First-principles data

Migration of the Te_As–V_As pair in gallium arsenide (GaAs) (path: the lowest for long-range travel, charge -2) was studied in PBEsol (remark: a rival form or path lies close; the same calculation in r2SCAN missed its lab check), where its lowest principal value of the saddle's elastic dipole less the ground state's orientation average (positive if it expands the crystal) equals -17.6 eV, its middle principal value of the saddle's elastic dipole less the ground state's orientation average (positive if it expands the crystal) equals 0.2 eV and its highest principal value of the saddle's elastic dipole less the ground state's orientation average (positive if it expands the crystal) equals 6.1 eV. P on Si's site next to a vacancy of O in ZrSiO4 [I41/amd] (in its lowest form at each charge) was studied in r2SCAN (remark: the supercell may bias an open shell's anisotropy; not checked against measurements), where its lowest principal value of the elastic dipole (positive if it expands the crystal) (charge 0) equals -3.9 eV, its middle principal value of the elastic dipole (positive if it expands the crystal) (charge 0) equals -0.7 eV and its highest principal value of the elastic dipole (positive if it expands the crystal) (charge 0) equals 1.4 eV. An O atom (in C2CoNO3; bonded to N) of the adsorbed product of the step Co(CO)3(NO) → Co(CO)2(NO)* + CO on hydroxylated monoclinic HfO₂(1̄11) surface (2.3 terminal OH/nm², 2.3 bridging OH/nm²) (coverage 0.76 × 10¹⁴ cm⁻²) was studied in r2SCAN ΔSCF on r2SCAN+rVV10 geometries (remark: not checked against measurements; the product may have lower forms; less sure, as electrons probably drifted into a level that the hole pulls down), where its core-level O 1s binding-energy shift (relative to O bonded to N in gaseous Co(CO)3(NO)) equals -1.95 eV and its final-state (screening) part of the O 1s shift (relative to O bonded to N in gaseous Co(CO)3(NO)) equals -1.23 eV. Within r2SCAN with HSE06 band edges, C on the O site in cubic TiSrO₃ [Pm3̄m, cubic] (best-case growth conditions for incorporation, μ_C = 0 eV and μ_O = -4.55 eV with the elemental standard states as zero) (remark: not checked against measurements) is found to have a formation energy with Fermi level at valence band top (charge +2) of -1.64 eV and a formation energy with Fermi level at valence band top (charge +1) of 0.83 eV. The reaction Si-CH3 + H2S → Si-SH + CH4 of one molecule with one Si-CH3 bond in carbon-doped oxide (SiCOH) with one CH3 per Si (amorphous Si₂₂C₂₂O₃₃H₆₆ model) (representative Si–C bond (1.84 Å), attacked Si bonded to O at 1.63, 1.63 and 1.63 Å and to C at 1.84 Å, leaving C with 3 H and 1 Si at 111°, 111° and 111° to the bond) was studied in r2SCAN+rVV10 (remark: not checked against measurements; the glass is a bond-switching model), where its energy of the molecule beside the bond before it reacts (relative to the free gas and the empty glass) equals -0.06 eV. the aqueous equilibrium [Pt(NH3)3(H2O)]²⁺ ⇌ [Pt(NH3)3(OH)]⁺ + H⁺ was studied in ωB97M-V/SMD//B3LYP-D4 with 12 explicit outer waters (remark: this method missed its lab check; the method's mean absolute error on like measurements is 1.6 log units), where its pKa at 25 °C equals 1.6 and its standard Gibbs energy of reaction at 25 °C equals 8.9 kJ/mol. Within r2SCAN+rVV10, Zn substituting for Al at the coincidence interface of Al-terminated θ-CuAl2(001) with two sheets of graphene (one solute atom per 1.08 nm², matched at 3:20 surface cells, rotated by 15°, graphene strained by 3.5% and -0.4%) (remark: not checked against measurements; an idealized interface, with no sites tried inside the graphene) is found to have a free-surface segregation energy from a substitutional site in bulk CuAl2 (negative if bound) (solute on the CuAl2 fracture surface) of -0.21 eV. Within HSE06 ΔSCF on r2SCAN+rVV10 geometries, an N atom (bonded to 2 C and Hf; one of 2 alike) of intact adsorbed Hf(NMe2)4 on clean Si₀.₅Ge₀.₅(100)-p(2×2) with buckled dimers (coverage 0.82 × 10¹⁴ cm⁻²) (remark: not checked against measurements; one random arrangement of the alloy; a bond of the surface opens) is found to have a core-level N 1s binding-energy shift (relative to N bonded to 2 C and Hf in gaseous Hf(NMe2)4) of -0.06 eV. The Nb–Sr complex (Nb_Zr–Sr_Zr) in monoclinic ZrO₂ (charge 0, spin 1/2, about C1 symmetry, nucleus: Zr with 7 O at 2.04 to 2.32 Å, 3.91 Å from the atom with the most spin) was studied in DD-PBE0 on HSE06 geometries (remark: this charge is never the stable one; the isotropic part lacks core polarization), where its axial ⁹¹Zr hyperfine coupling b (A∥ = a + 2b) equals -3.57 MHz. The Ge–N complex (Ge_Al–N_O) in α-Al₂O₃ (charge +1, spin 1/2, about C1 symmetry, nucleus: Al with 5 O at 1.82 to 2.01 Å and 1 N at 2.10 Å, 2.1 Å from the atom with the most spin) was studied in DD-PBE0 on HSE06 geometries (remark: the isotropic part lacks core polarization), where its isotropic ²⁷Al hyperfine coupling a equals 0.47 MHz and its axial ²⁷Al hyperfine coupling b (A∥ = a + 2b) equals 3.82 MHz. Within RPBE on rescaled r2SCAN geometries, an isolated 0.62 nm thick (010) slab of titanium silicide (TiSi₂) [Fddd, orthorhombic] (at 300 K with current in the [101̄] direction, ordered oxygen adatoms on the upper surface at 4.9 per nm², 9 atomic planes, both surfaces ending in silicon and cut 0.72 Å above the nearest underlying titanium plane, axes a, b, c in order of increasing length) (remark: not checked against measurements; very sensitive to the Fermi level) is found to have a ballistic conductance per width (Fermi level shifted by -0.2 eV) of 1.58 G₀/nm, a ballistic conductance per width (Fermi level shifted by -0.1 eV) of 1.25 G₀/nm, a ballistic conductance per width (Fermi level shifted by +0.1 eV) of 2.45 G₀/nm and a ballistic conductance per width (Fermi level shifted by +0.2 eV) of 2.77 G₀/nm. gaseous [InCl3]2 (name: indium trichloride dimer) was studied in binary-encounter-Bethe (BEB) theory on G0W0 levels//ωB97X-D3(BJ) (remark: not checked against measurements), where its total electron-impact ionization cross section at 15 eV equals 3.12 Å², its total electron-impact ionization cross section at 20 eV equals 9.51 Å², its total electron-impact ionization cross section at 30 eV equals 17.8 Å², its total electron-impact ionization cross section at 50 eV equals 24.9 Å², its total electron-impact ionization cross section at 70 eV equals 26.4 Å² and its total electron-impact ionization cross section at 100 eV equals 25.7 Å². Within r2SCAN, Ru at the (114)[11̄0] Σ9 STGB of fcc Cu (substituted for Cu, areal solute concentration 0.92 atoms/nm²) (remark: a lower structure may exist) is found to have a shortest Ru-Cu distance of 2.56 Å, a Bader charge of the Ru solute of -0.20 e and an expansion normal to the boundary, relative to the clean one of 0.01 Å. Within r2SCAN+rVV10, ferroelectric orthorhombic (Pca2_1) Hf₀.₅Zr₀.₅O₂(111) sandwiched between short-circuited Pt(111) electrodes (6 cation planes thick, ordered alloy, fcc Pt strained to fit the film, abrupt single-domain model, polarization counted from cubic fluorite, with 1/2 O added and 1/2 H added for each outermost cation at its top interface, polarized toward the top interface, at the interface that the polarization points away from) (remark: not checked against measurements; an electrode reconstructed) is found to have a distance from the film's outermost cations to the electrode's first plane of 3.04 Å, a buckling of the electrode's first plane of 0.15 Å, a Bader charge of the nearer half of the electrode of 0.51 e/nm², a mean Bader charge of the film's outermost O of -1.21 e and a greatest height of the film's O beyond its outermost cations of 1.10 Å. The B–Ge complex (B_Al–Ge_Al) in aluminum nitride (AlN) (charge 0, spin 1/2, about C1 symmetry, nucleus: N with 1 B at 1.58 Å, 2 Al at 1.93 to 1.95 Å and 1 Ge at 2.08 Å, 2.08 Å from the atom with the most spin) was studied in DD-PBE0 on HSE06 geometries (remark: this charge is never the stable one), where its isotropic ¹⁴N hyperfine coupling a equals 97.1 MHz, its axial ¹⁴N hyperfine coupling b (A∥ = a + 2b) equals 10.5 MHz, its quadrupole coupling eQVzz/h of ¹⁴N equals -1.15 MHz and its net spin on the atom (in its Voronoi cell) equals 0.212 electrons. Within r2SCAN+rVV10, the reaction NH3(g) + CH3* → NH2* + CH4(g) (exchange with a surface group; the molecule's H atom bonds to the surface group's C atom, and the rest of the molecule stays on the surface) at a surface Ga atom on otherwise bare GaN(101̄0) surface with one Sc in the nearest same-type top site not bonded to the site (H* on an N next to the site, 1.32 nm² cell) (remark: not checked against measurements; the barrier may be largely the molecule's release from another site) is found to have an activation barrier (from the adsorbed state) of 1.61 eV, a transition-state energy (relative to the separated reactants) of 0.00 eV and a reverse barrier (from the adsorbed products) of 1.54 eV. Within optB88-vdW//rev-vdW-DF2, CH₃CH(CH₃)OH on Rh(111) in the presence of preadsorbed EtCp (1.9 ligands/nm²) (cell cross-section 1.57 nm^2) (remark: the same calculation in rev-vdW-DF2 missed its lab check on clean surfaces) is found to have an adsorption energy (negative if bound) of -0.83 eV. A Ga atom (neighbours O at 1.81, 1.82, 1.88 and 1.90 Å; nearest metal Zn at 2.78 Å; 4.67 Å from the defect) at an O vacancy holding one H (charge 0; as H on metal; the missing O was bonded to 2 Ga and 1 Zn; nearest metals Zn at 1.7 Å, Ga at 2.1 Å, Ga at 2.1 Å, Ga at 3.4 Å and Zn at 3.4 Å) in amorphous ternary oxide containing gallium and zinc in a mole ratio of 1 to 2 was studied in r2SCAN (remark: a learned potential made the glass; it may ionize in a larger cell; this form is never the stable one in HSE06), where its net s spin on the atom (in its PAW sphere) equals 0.002 electrons, its net p spin on the atom (in its PAW sphere) equals 0.002 electrons and its net d spin on the atom (in its PAW sphere) equals 0.001 electrons. Within r2SCAN+rVV10, Nb on the Mg site in magnesium cadmium telluride (Mg₃CdTe₄) [P4̄3m, cubic] (alloy with an ordered atomic arrangement) is found to have a distance from the Nb atom to its nearest neighbour, Te (charge +3) of 2.66 Å, a displacement of the Nb atom from the lattice site (charge +3) of 0.01 Å, a distance from the Nb atom to its nearest neighbour, Te (charge +2) of 2.72 Å, a displacement of the Nb atom from the lattice site (charge +2) of 0.01 Å, a distance from the Nb atom to its nearest neighbour, Te (charge +1) of 2.78 Å and a displacement of the Nb atom from the lattice site (charge +1) of 0.00 Å. Within r2SCAN, an interstitial Al atom in hafnium zirconium oxide (HfZrO₄) [P1̄, triclinic] (alloy with an ordered atomic arrangement) is found to have a distance from the Al atom to its nearest neighbour, O (charge 0) of 1.86 Å and a distance from the Al atom to its nearest neighbour, O (charge -1) of 1.93 Å. The reaction Al-O-H* + TiCl4 → Al-O-TiCl3* + HCl (next cycle's ligand exchange; following O-H* + AlMe3 → O-AlMe2* + CH4 and then O-AlMe2* + H2O → O-AlMe(OH)* + CH4 and then O-AlMe(OH)* + H2O → O-Al(OH)2* + CH4; the grafted Al is bonded to one O and one OH of the surface) on (101) surface of α-cristobalite SiO₂ with 4.9 Q³ silanols per nm² (slab area 1.63 nm² per cell) was studied in HSE06-D3(BJ)//r2SCAN+rVV10 (remark: the starting surface has a lower form), where its lowest unoccupied level of the slab (after the step, with any gaseous product gone, relative to vacuum) equals -3.78 eV. An O atom (bonded to 3 Ga; 2.89 Å from the defect) at an O vacancy holding one H (charge +1; as H on metal; the missing O was bonded to 2 Ga and 1 Zn; nearest metals Ga at 1.7 Å, Ga at 2.2 Å, Zn at 2.7 Å, Ga at 2.9 Å and Ga at 3.5 Å) in amorphous In-Ga-Zn oxide (In:Ga:Zn = 1:4:1) was studied in r2SCAN (remark: not checked against measurements; a learned potential made the glass; without the cell's charged background, about 0.2 eV higher per unit of positive charge; with the core hole its sign may differ), where its initial-state O 1s binding-energy shift (relative to its element's mean in the defect-free film) equals 0.59 eV and its initial-state O 1s binding-energy shift (relative to the same atom without the defect) equals 0.15 eV. the reaction Ir(EtCp)(CO)2* → Ir(EtCp)(CO)* + CO* on Ir(111) precovered with 5.6 NH per nm² (1.61 nm² cell) was studied in harmonic transition-state theory on r2SCAN+rVV10//rev-vdW-DF2 (remark: the same calculation in rev-vdW-DF2 missed its lab check on clean surfaces' barriers; the layer rearranges into a higher form than its reference, and a lower one may exist; an adsorbate's ring lies on the surface, and has nearly left its metal; the layer has a lower arrangement that the search missed; the barrier may be too high, as the path starts above the reactants' lowest state; the search may have missed a lower arrangement of the layer; may be too fast, as any rise to the separated fragments isn't counted), where its log10 of the forward rate constant in s⁻¹ (200 °C) equals 0.7, its log10 of the forward rate constant in s⁻¹ (300 °C) equals 3.0 and its log10 of the forward rate constant in s⁻¹ (400 °C) equals 4.5. Sb on Ga's site in zinc-blende GaP [F-43m] (charge 0, atom: P with 3 Ga at 2.39 Å and 1 Sb at 2.61 Å, 2.6 Å from the defect) was studied in r2SCAN ΔSCF (remark: such values missed their lab check, which had only other elements; one k-point can split like atoms by about 0.3 eV), where its core-level P 2p binding-energy shift (relative to the perfect crystal) equals 0.33 eV, its initial-state part of the P 2p shift (relative to the perfect crystal) equals 0.48 eV and its final-state (screening) part of the P 2p shift (relative to the perfect crystal) equals -0.15 eV. gaseous Mo(CO)5(NMe3) (name: pentacarbonyl(trimethylamine)molybdenum) was studied in binary-encounter-Bethe (BEB) theory on G0W0 levels//ωB97X-D3(BJ) (remark: not checked against measurements), where its peak total electron-impact ionization cross section equals 33.0 Å² and its electron energy at the peak of the ionization cross section equals 82 eV. Within HSE06, the vacancy–H complex (V_B–Hᵢ) in c-BN (charge 0, spin 1, about C3v symmetry, nucleus: H with 1 N at 1.02 Å, part of the defect, 2.02 Å from the atom with the most spin) is found to have a principal ¹H hyperfine value (smallest in size) of 1.54 MHz, a principal ¹H hyperfine value (middle in size) of 1.54 MHz and a principal ¹H hyperfine value (largest in size) of 1.60 MHz. the gas-phase dissociative ionization e⁻ + SiF(NMe2) → SiF + NMe2⁺ (rearranged) + 2 e⁻ was studied in PBE0-D3(BJ)//ωB97X-D3(BJ) (remark: not checked against measurements), where its thermochemical threshold energy at 0 K equals 9.92 eV. a tetragonal P4mm KNbO₃(001) ferroelectric capacitor with Rh(001) electrodes under short-circuit boundary conditions (thickness 16 cation planes, NbO₂ at the lower interface and KO at the upper, fcc Rh at the film's in-plane lattice constant, abrupt interfaces, one domain, P↑ pointing at the top interface) was studied in PBEsol on r2SCAN+rVV10 geometries (remark: not checked against measurements; sensitive to the k-mesh; a band edge is near the Fermi level in r2SCAN+rVV10, so carriers may spill into the film), where its out-of-plane electric field in the film (negative if it opposes the polarization) equals -0.5 MV/cm. interstitial oxygen near the interface of SiO₂ on Si₃N₄ (0.5 Å into the amorphous SiO2 from interface 2, bonded to 2 Si at charge +2, bonded to 2 Si at charge -2, Fermi level at the VBM of amorphous Si3N4, against O2 molecules) was studied in HISS (remark: one site in one model; includes a wider rearrangement of the stack; the defect moves or rebonds away from this site; not converged with the cell's size; not checked against measurements), where its formation energy (charge +2) equals -1.91 eV. Within r2SCAN+rVV10, the etch step *Zn + *OH + HF(g) + H2O(g) → *Zn-F + H2O(g) + H2O(g) (HF turning OH into H2O, with H2O as the proton's relay) on wurtzite ZnO(0001) carrying 5.6 bridging OH groups per nm² (supercell cross-section 1.08 nm²) (remark: not checked against measurements; the polar slab has an unscreened field) is found to have a reaction energy (from the separated reactants to the separated products, at the best site found) of -0.50 eV. An In atom (bonded to 6 O at 2.12 to 2.26 Å) in amorphous In-Ga oxide (In:Ga = 3:1) (defect-free, quenched sample 5) was studied in r2SCAN with semicore states (remark: such values missed their lab check, which had only other elements; a learned potential made the glass), where its quadrupole coupling C_Q of ¹¹⁵In equals -181 MHz. subsurface O migration toward the (111) surface of Pt (5 O* per cell, areal density 10.6 nm⁻², weakest-binding O emerging from its minimum-energy site ≤ 2.15 Å deep to its minimum-energy surface site, other O* staying adsorbed) was studied in rev-vdW-DF2 (remark: not checked against measurements; the layer reconstructs the surface, and other reconstructions may be lower), where its overall barrier (without zero-point energy) equals 0.93 eV, its zero-point correction to the barrier equals -0.04 eV and its rate prefactor (300 °C) equals 9.7e+12 s⁻¹.